Calculated properties

La3Pd4Zn4 (Immm), (121) surface / PBEsol / specific surface energy: 1.05 J m-2
Ge5SeS4(201) slab (C2/m, no. 12) / r2SCAN+rVV10 (remark: perhaps lowered by a distortion) / specific surface energy: 0.30 J m-2
ThGa2(105) slab (I41/amd, no. 141) / PBEsol / specific surface energy: 1.45 J m-2
Mg2PdGa3(001) slab (Cm, no. 8) / r2SCAN / specific surface energy: 0.77 J m-2
Na3W2N5 (I41), (110) surface / r2SCAN (remark: perhaps lowered by a distortion) / specific surface energy: 1.13 J m-2
KInSb4(011) slab (Pnma, no. 62) / r2SCAN+rVV10 / specific surface energy: 0.53 J m-2
Sc4BiS2(130) slab (Cmcm, no. 63) / r2SCAN+rVV10 / specific surface energy: 0.91 J m-2
BiSbTe3(0001) slab (R3m, no. 160) / r2SCAN+rVV10 / specific surface energy: 0.16 J m-2